formula  symmetry  method  elastic modulus c44 [GPa]  elastic modulus c55 [GPa]  elastic modulus c66 [GPa]
Sc3Mg2Cu3  Immm  DFT-r2SCAN  27.8  49.3  43.0